According to PBE0-D3(BJ)/SMD//B3LYP-D4 with no outer waters, the solution-phase equilibrium C6H6O3 + [Zr(OH)2(H2O)6]²⁺ ⇌ [Zr(C6H5O3)(OH)(H2O)4]²⁺ + 3 H2O (solvent: water) (ligand, in any protonation state: maltolate) (remark: not checked against measurements, and ωB97M-V/SMD's mean absolute error on binding constants is 9.3 log units) has a log10 equilibrium constant (25 °C) of 12.9.
According to r2SCAN-D4/SMD//B3LYP-D4 with 12 explicit outer waters, [Zr(OH)4(H2O)2](aq) + C6H9N3O2 ⇌ [Zr(C6H8N3O2)(OH)3(H2O)](aq) + 2 H2O (ligand, in any protonation state: L-histidinate) (remark: not checked against measurements, and ωB97M-V/SMD's mean absolute error on binding constants is 2.5 log units) has a log10 equilibrium constant (25 °C) of 1.7.
At the ωB97M-V/SMD//B3LYP-D4 with no outer waters level, the reaction [MoO2(C2O4)2]²⁻ + C2H2O4 ⇌ [MoO2(C2HO4)2(C2O4)]²⁻ in aqueous solution (ligand, in any protonation state: oxalate) (remark: not checked against measurements, and ωB97M-V/SMD's mean absolute error on binding constants is 9.3 log units) shows a log10 equilibrium constant (25 °C) of -4.3 and a standard Gibbs energy of reaction (ΔrG°) at 25 °C of 24.4 kJ mol⁻¹.
According to LC-ωPBE-D3(BJ)/SMD//B3LYP-D4 with no outer waters, the reaction [MoO(OH)3(H2O)] + H4SiO4 ⇌ [MoO(H3SiO4)(OH)2(H2O)2] in aqueous solution (ligand, in any protonation state: silicate) (remark: not checked against measurements, and ωB97M-V/SMD's mean absolute error on binding constants is 9.3 log units) has a log10 equilibrium constant (25 °C) of 0.0.